LiZnN in F-43m
functional: r2SCANh
magnetic moment: 0.00 μ_B/atom

Cs24Pr7LuSb16O48 in P-3m1
functional: DFT-r2SCAN
formation energy per atom: -2.10 eV per atom

Al4SnBi2Te in I-42m
functional: QSGW
theoretical E_gap: 1.37 eV

(10-14) rhombohedral B2 Ca1 O6 Ti1 surface in R-3
functional: DFT-r2SCAN
surface energy: 0.81 J/m2

tetragonal Al2 As1 Sb1 in P-4m2, H interstitial
functional: the study of a defect in DD-RSH-CAM (on r2SCAN+rVV10's structures)
defect acceptor level above the VBM (DD-RSH-CAM): 0.85 eV
DD-RSH-CAM energy separation between the deepest defect level and the nearer of the VBM and CBM: 0.56 eV
DD-RSH-CAM donor level of Hi below the conduction band minimum: 0.56 eV

tetragonal C1 Ti1 V1 in I-42d, Ni interstitial
functional: DFT-r2SCAN
single-atom nickel binding energy in the host: -1.04 eV
partial atomic volume of a single added Ni atom: 7.4 Å^3
difference in total cell magnetic moment (with minus without one interstitial Ni atom): 0.00 μ_B

K2WO4 in C2/m
functional: G₀W₀@r2SCAN
bandgap calculated with G0W0: 7.37 eV

orthorhombic O2 Zn1 Zr4 in Cmcm
functional: DFT-r2SCAN
V/N: 15.4 Å³/atom

tetragonal Ba1 O5 Pd1 Pr2 in P4/mbm
functional: DFT-r2SCAN
theoretical density: 7.28 g/cm^3
E_compound − E_competing phases: -36 meV atom⁻¹

triclinic Ca16 Cr1 Mo15 O48 in P-1
functional: r2SCAN+U
theoretical density: 5.05 g/cm^3
E_compound − E_competing phases: 5 meV atom⁻¹

(211) cubic Ga4 Ni4 Pr3 surface in I-43m
functional: RPBE
DFT-RPBE adsorption energy Ead of molecularly adsorbed N2: -0.62 eV

tetragonal Cu1 K1 Sn3 in I4mm
functional: DFT-r2SCAN
formation energy per atom: -0.14 eV per atom